Calculated properties

Formula & Case & Method & Remark & Largest opening diameter after removal of the most weakly bound molecule [Å] & Surface coverage θ from the molecules' van der Waals radii & Largest opening diameter [Å] & Mean height of the topmost atoms of the molecules above the surface [Å] \\
\hline
a-HfO$_2$ with an OH site density of 6.7 sites/nm² & full inhibitor layer of 1-octanethiol (bound by OctSH + OH* → C8H17S* + H2O), 1.19 nm² cell, 4.2 molecules per nm² & r2SCAN+rVV10 & one patch of a glass that a learned potential made; the full layer is unfavourable at 200 °C and 100 Pa & 0.5 & 1 & 0.0 & 8.6 \\